Computed values

We ran MACE-MPA-0 (machine-learned potential) on BaIrGe (space group P4/nmm) and found that its cell volume per atom is 29.7 A^3/atom.

When Pt2SeS (space group P42) is calculated with r²SCAN, the cell volume per atom is 18.6 A^3/atom.

When Ga₁₂Sn₃Sb₆Te₂S (space group Fmm2, #42) is calculated with HSE06, the cell volume per atom is 28.7 A^3/atom.

When NbV₄W₅ (space group P4/mmm, #123) is calculated with GGA-PBEsol, the cell volume per atom is 14.6 A^3/atom.

When BeZn₂Te₃ (space group P3m1, #156) is calculated with r²SCAN, the cell volume per atom is 26.6 A^3/atom.

We ran GGA-PBEsol on CaZnTa2N2O4 (space group I-42m) and found that its cell volume per atom is 11.7 A^3/atom.

We ran GGA-PBEsol on Hf₆MnZn₅ (space group Immm, #71) and found that its cell volume per atom is 17.0 A^3/atom.

When SrAuZn₃ (space group I4mm, #107) is calculated with r2SCAN+SOC, the cell volume per atom is 20.5 A^3/atom.